formula & space group & functional & calculated band gap Eg [eV] \\
\hline
monoclinic ordered In0.125Al0.875N & No. 6 & PBE & 2.5 \\